* alpha-cristobalite SiO₂ (101) surface carrying 4.9 × 10¹⁴ single silanols/cm², band of the Si-O stretch of OH bonded to Hf and Si (mixed with the torsion of OH bonded to Si; 2 modes per cell) at the reacting site before the step Hf-O-H* + ZrCl4 → Hf-O-ZrCl3* + HCl (earlier: HfCl4 binds at O-H and loses Cl as HCl, then H2O replaces the grafted group's Cl with OH, releasing HCl (three times)), slab model with a cell area of 1.6 nm²: r2SCAN+rVV10 (remark: not checked against measurements) IR band intensity per simulation cell (electric field along the surface normal) 20 km/mol